Crystal & System & Theory & Remark & Log10 of the diffusivity's Arrhenius prefactor in cm²/s (charge +1, 100 to 400 °C) \\
\hline
H interstitial in low-density amorphous InGaZnO$_{4}$ (5.24 g/cm³) & realization no. 2 of the 168-atom cell & HISS + transition-state theory with r²SCAN prefactors & a learned potential made the glass; the activation energy is too high, to judge by measurements & -2.0 \\